gaseous Fe(CO)3(PH3)⁺ (doublet, cation of: tricarbonyl(phosphine)iron) was studied in ωB97X-D3(BJ) (remark: a ground state's spin is unsure), where its largest C–Fe–P bond angle equals 179 °.